Calculated properties

r2SCAN predicts that Fe2SrB6 [Immm] has a net magnetization of 0.00 Bohr magnetons per atom.
r2SCAN predicts that Pd2Rh [I4/mmm] has a net magnetization of 0.75 Bohr magnetons per atom.
r2SCAN gives In5PdCo4 [P4/mmm] a net magnetization of 0.00 Bohr magnetons per atom.
r2SCAN predicts that Lu2FeAl4Ge2 [I4/mmm] has a net magnetization of 0.00 Bohr magnetons per atom.
r2SCAN gives Cu2LiF5 [Cmcm] a net magnetization of 0.00 Bohr magnetons per atom.
r2SCAN predicts that SnRh6Mn [P4/mmm] has a net magnetization of 0.00 Bohr magnetons per atom.
r2SCAN predicts that CuNiZr2 [Pm] has a net magnetization of 0.07 Bohr magnetons per atom.
r2SCAN+U+rVV10 gives C2H8N2O7V2Zn2 [P21] a net magnetization of 0.00 Bohr magnetons per atom.